Computed values

Crystal & Symmetry & Method & Remark & Mixing enthalpy with respect to C222 CdZn₂STe₂ and C222 CdZn₂SSe₂ [meV atom⁻¹] \\
\hline
CdZn2STeSe & I212121 & DFT-LDA & doubtful: it includes the strain energy of another functional's geometry & 9.316 \\